Computed values

Q: What does HSE06 give for a neutral Se antisite on the Po site (Se$_{\mathrm{Po}}$) (site 2 of 2) in Cs$_{3}$PoSe [#174] (30-atom supercell, referenced to the pure elements) (remark: doubtful: it includes the strain energy of another functional's geometry)?
A: The formation energy is -0.17 eV.

Q: What does r2SCAN give for a neutral Al monovacancy (V$_{\mathrm{Al}}$) (2-fold site) in Al$_{5}$Fe [#140] (Al-rich limit, 24-atom supercell)?
A: The formation energy is 1.74 eV.

Q: What does HSE06 give for a neutral Zn-on-Ag antisite (11-fold site) in MgAg5Zn [P4/mmm] (28-atom cell, from the pure elements) (remark: doubtful: it includes the strain energy of another functional's geometry)?
A: The formation energy is 0.06 eV.

Q: What does LDA give for a neutral Sn vacancy (site 2 of 2) in Zn3Al2Sn3N8 [P-4] (32-atom cell, from the pure elements) (remark: doubtful: it includes the strain energy of another functional's geometry)?
A: The formation energy is 7.23 eV.

Q: What does PBEsol give for neutral interstitial F (F$_{\mathrm{i}}$) in gadolinium fluorosulfide (GdSF) [#129] (24-atom supercell, referenced to the pure elements)?
A: The formation energy is -0.35 eV.

Task: estimate the PBEsol result for a neutral Sc monovacancy (V$_{\mathrm{Sc}}$) in IrRuTaSc [#216] (32-atom supercell, referenced to the pure elements).
Answer: formation energy 2.32 eV

Q: What does PBEsol give for a neutral interstitial H atom (H$_{\mathrm{i}}$) in Y$_{4}$N$_{2}$STe$_{2}$ [#12] (27-atom supercell, referenced to the pure elements)?
A: The formation energy is 0.04 eV.

Q: What does r2SCAN give for a neutral Rh antisite on the Co site (Rh$_{\mathrm{Co}}$) in Al$_{2}$CoRh [#225] (32-atom supercell, referenced to the pure elements)?
A: The formation energy is -1.28 eV.